[DFT-r2SCAN] YNi2Si [P63/mmc]: net magnetic moment μ = 0.00 μB/atom
[r²SCAN+rVV10] Mn6Mg2CaP6 [R-3, no. 148]: net magnetic moment μ = 0.00 μB/atom
[HSEsol] CdMg4S5 [I4/m, no. 87]: net magnetic moment μ = 0.00 μB/atom
[PBE+U] NiF3 [R-3]: net magnetic moment μ = 0.25 μB/atom
[DFT-r2SCAN] BiPtCs [P213, no. 198]: net magnetic moment μ = 0.00 μB/atom
[DFT-HSE06] TaBi2NaO6 [R3, no. 146]: net magnetic moment μ = 0.00 μB/atom
[DFT-r2SCAN] AcAlCaO4 [I4mm, no. 107]: net magnetic moment μ = 0.00 μB/atom
[r²SCAN+rVV10] TlCuSb2Te4 [Cmc21]: net magnetic moment μ = 0.00 μB/atom
[r²SCAN+U] iron tetrapolyvanadate [P21/c, no. 14]: net magnetic moment μ = 0.00 μB/atom
[DFT-r2SCAN] Na2RbCsH4 [Cmc21, no. 36]: net magnetic moment μ = 0.00 μB/atom
[r²SCAN+U] Fe2BiGdO6 [Pmc21, no. 26]: net magnetic moment μ = 0.00 μB/atom
[DFT-PBE] ScCo2TmO6 [Pmc21, no. 26] (remark: 4f moments left out): net magnetic moment μ = 0.00 μB/atom
[r²SCAN+rVV10] ZnRb2GeSe4 [I-42m, no. 121]: net magnetic moment μ = 0.00 μB/atom
[DFT-r2SCAN] Rh9WV2 [R-3m, no. 166]: net magnetic moment μ = 0.00 μB/atom
[DFT-r2SCAN] Mn2Ca5Na4Te9 [C2/m, no. 12]: net magnetic moment μ = 0.00 μB/atom
[r²SCAN+U] MoBAs2O9 [P4cc, no. 103] (remark: the magnetic order is undecided): net magnetic moment μ = 0.00 μB/atom